Simulation summary

Crystal & Symmetry & System & Method & Result & experiment \\
\hline
Ge$_2$S$_3$Se & P3m1, #156 & - & rev-vdW-DF2 & a-axis length 3.475 Å; cell length c 23.54 Å; density ρ 4.322 g/cc; mean nearest-neighbour distance 2.459 Å & - \\
MgZnO2 & P-3m1 & +2.4% uniaxial strain along [11-20] & r²SCAN+D3(BJ)-ATM & electron effective mass m* 0.34 m_0 & - \\
Mg$_3$Zn$_3$Al$_4$N$_8$ & C2, #5 & +3% uniaxial strain along [010], other dimensions held & DFT-PBEsol & theoretical bandgap energy 1.67 eV & - \\
PbTiCl$_3$I$_3$ & - & 2D sheet, -0.8% biaxial strain in its plane & DFT-PBEsol & VBM depth below vacuum 6.34 eV & - \\
MgLaScO$_4$ & I4mm, #107 & at 8 GPa & DFT-HSE06 & theoretical bandgap energy 4.21 eV & - \\
Lu$_2$AuAlSe$_5$ & P3m1, #156 & - & rev-vdW-DF2 & E$_f$ -1.08 eV atom⁻¹ & - \\
ZrTaN$_2$ & R$\bar{3}$m, #166 & at 6 GPa & BLYP & theoretical bandgap energy 0.00 eV & - \\
cubic niobium mononitride & - & - & rev-vdW-DF2 & DOS near E$_F$ (about ±0.2 eV) 0.494 states/eV per atom & - \\
fluorite-type platinum dialuminide & Fm$\bar{3}$m, #225 & - & DFT-PBE & bulk modulus K 125 GPa & - \\
CdZnTe$_2$ & R3m, #160 & -0.75% biaxial strain in the (0001) plane & bond-order (force field) & minimum optical phonon frequency ω$_{min}$ at the Γ point (imaginary modes negative) 61.85 cm⁻¹ & - \\
Mg$_4$GeSiO$_8$ & P3m1, #156 & +3% biaxial strain in the (0001) plane & rigid-ion Morse (force field) & E$_{strain}$ 11.23 meV/atom; mean in-plane stress σ$_∥$ (positive = tensile) 5.038 GPa & - \\
rock-salt RbCl & Fm-3m & - & HSE06@PBE & theoretical lowest direct band-gap energy E$_{dir}$ 6.334 eV & band gap 8.3 eV \\